{"formula": "β-Ga2O3", "sg": "C2/m, No. 12", "case": "substitutional Ir on the Ga site, 6-fold O-coordinated Ga site, mean distance 2.00 Å, total magnetic moment 2 μB for q = +2 and 1 μB for q = +1", "xc": "HISS", "remark": "this method missed its lab check", "transition level ε(+1/+2) measured from the VBM [eV]": 1.42, "transition level ε(+1/+2) measured down from the CBM [eV]": 3.97}
{"formula": "Al1 N1", "case": "substitutional Mg on the Al site adjacent to substitutional Zn on the Al site, global-minimum configuration found for each charge state", "xc": "DD-r²SCAN", "remark": "the spin is unsure; not checked against measurements", "transition level ε(0/+1) measured from the VBM [eV]": 0.60, "pressure coefficient of the (+1/0) transition level relative to the valence band maximum [meV/GPa]": -4, "d(EC − ET)/dp, +1/0 level [meV/GPa]": 48}